First-principles data

Dy6Zn23 (Fm-3m); r2SCAN; shear modulus: 48.9 GPa; Young's modulus: 123 GPa; Poisson ratio: 0.26; density: 8.37 g/cm³; hydrostatic bulk modulus: 86.1 GPa; universal anisotropy index: 0.27
In5Ga2Bi4 (P-1); r2SCAN+rVV10; shear modulus: 8.7 GPa; Young's modulus: 24.2 GPa; Poisson ratio: 0.38; density: 8.25 g/cm³; hydrostatic bulk modulus: 32.9 GPa; universal anisotropy index: 0.94